Calculated properties

Compound	Space group	Case	Method	Remark	Result	observed
monoclinic HfSn<sub>2</sub>S<sub>4</sub>Se<sub>2</sub>	Cm, no. 8	nanosheet, layer count 1	PBE+D3(BJ)	doubtful	CBM depth below vacuum 5.6 eV	-
monoclinic Sc<sub>2</sub>TiSiO<sub>7</sub>	Cm, no. 8	neutral missing oxygen atom (site 4 of 5), cell size N<sub>atoms</sub> = 33	PBEsol	-	mean outward relaxation of the nearest neighbours around the defect -0.011 Å; largest displacement of a host atom 0.216 Å	-
β-tin Si (001) surface	I4<sub>1</sub>/amd, no. 141	6.6 Å thick layer	BLYP	-	electron work function 3.9 eV	Si (Fd-3m): work function = 4.8 eV (single crystal, (001) face, clean 2x1 reconstructed surface, doping below 1e18 cm-3, photoemission yield spectroscopy)
trigonal SnGe<sub>2</sub>	P3m1, no. 156	boron dopant on a germanium site (next to 4 Ge), 1/16 substitution	PBE	doubtful: it includes the strain energy of another functional's geometry	substitution energy 1.5 eV	-
orthorhombic YSe	Immm, no. 71	-	r2SCAN+rVV10	-	computed E<sub>gap</sub> 0.0 eV	YSe (Fm-3m): band gap = 0 eV (a metal, no gap)
SrTiO3	Amm2	neutral O vacancy (site 2 of 2), 30-atom cell	PBEsol+U	doubtful	net spin magnetic moment per cell 0.447 μ_B; maximum atom-resolved spin moment 0.189 μ_B	-
wurtzite ZnS (10-10) surface	-	10.0 Å thick layer	PBE+D3	-	computed E<sub>gap</sub> 2.2 eV	bulk ZnS (2H, P63mc): band gap = 3.91 eV (2 K, gap at Gamma)
tetragonal LiPt<sub>6</sub>Pd	P4/mmm, no. 123	neutral missing lithium atom, 32-atom supercell, elemental reference states	RPBE	doubtful: it includes the strain energy of another functional's geometry	E<sub>form</sub> 2.4 eV	-
tetragonal AgCuIn<sub>2</sub>S<sub>4</sub> (100) surface	I-4, no. 82	8.4 Å thick layer	PBEsol	-	ionization energy 5.1 eV	-
Zn3Cd	Imm2	-	PBEsol	-	density ρ 7.942 g cm⁻³; mean NN distance 2.715 Å; unit-cell edge length a 2.723 Å; b 10.06 Å; c lattice constant 4.709 Å; average distance d<sub>avg</sub> from Zn to the 12 nearest atoms 2.841 Å	-
orthorhombic FeNbO<sub>4</sub> (100) surface	Cmmm, no. 65	9.8 Å thick layer	MACE-MPA-0 (machine-learned potential)	not the ground state	surface energy 1.3 J/m^2	-
orthorhombic Nb<sub>3</sub>N<sub>5</sub>	Cmcm, no. 63	-	PBE	-	unit-cell edge length a 3.882 Å; b 10.30 Å; c lattice constant 10.32 Å; density ρ 5.615 g cm⁻³; mean NN distance 1.988 Å; shortest interatomic distance 1.935 Å	-